Simulation summary

YMn4Si2 in Cmmm, (110) surface, 14.7 Å film
functional: r2SCAN+rVV10
work function: 5.09 eV

W₂Ta₂SSe₇ in No. 6, point defect Cuᵢ⁰, relative to the pure elements, supercell of 24 atoms
functional: rVV10
formation energy: 0.07 eV

Mn4CoNi3 in Fmm2
functional: DFT-r2SCAN
remark: not the ground state; doubtful
volume: 10.3 Å³ per atom

NiRu₃La₂ in No. 166
functional: DFT-r2SCAN
formation energy: -0.22 eV per atom

Zn₃Ti in No. 194, (0001) face, 6.4 Å thick layer
functional: DFT-r2SCAN
density of states within about 0.2 eV of the Fermi level: 0.864 states/eV per atom

Ga₆Te₅Se in No. 8, 2D form, thickness 1 layer
functional: TASK
remark: doubtful
electron affinity: 2.93 eV

SnGe₂Si₇ in No. 1, point defect V_{Ge}⁰ (site 2 of 2), relative to the pure elements, supercell of 30 atoms
functional: DFT-HSE06
remark: doubtful: it includes the strain energy of another functional's geometry
formation energy: 3.77 eV

Sn₂Hf₃S₃Se₇ in No. 156, point defect V_{S}⁰ (site 2 of 3), relative to the pure elements, supercell of 45 atoms
functional: r2SCAN+rVV10
formation energy: 4.63 eV

MnPt2Zn8 in Immm, (010) surface, 10.5 Å film
functional: SOGGA
remark: not the ground state; doubtful
spin polarisation near the Fermi level: -15.79 %

TaMo3 in P-1, Nb substituting for Mo (site 3 of 4), 1 in 24
functional: DFT-PBEsol
density of states within about 0.4 eV of the Fermi level: 0.501 states/eV per atom

WTiZrTe₆ in No. 149
functional: r2SCAN+rVV10
density: 7.241 g/cm³
mean distance to the nearest neighbour: 2.778 Å
lattice constant a: 6.507 Å
mean distance from Ti to its 6 nearest neighbours: 2.776 Å
mean distance from W to its 6 nearest neighbours: 2.767 Å

Rh₄SiP in No. 166, point defect As_{P}, substitution level 1/4
functional: OFR2
remark: doubtful: it includes the strain energy of another functional's geometry
substitution energy: 1.04 eV